Calculated properties

1. orthorhombic SnSi<sub>4</sub> (Imma, No. 74), neutral Si self-interstitial (Si<sub>i</sub>), 50-atom host supercell, Si-rich regime: MACE-MPA-0 (machine-learned potential) energy of formation 2.33 eV
2. tetragonal BaVNiAs<sub>2</sub> (I-4m2, No. 119), (1 0 0) surface, film 4.0 angstroms in thickness: HSE06 maximum site-projected spin moment 1.601 μ_B